First-principles data

| crystal | theory | remark | barrier height for holes going from WSSe to Mo0.75W0.25S2 [eV] |
|---|---|---|---|
| Mo0.75W0.25S2 on WSSe | r²SCAN+rVV10 with HSE06 band edges | this method failed a lab check: barrier for holes | 0.886 |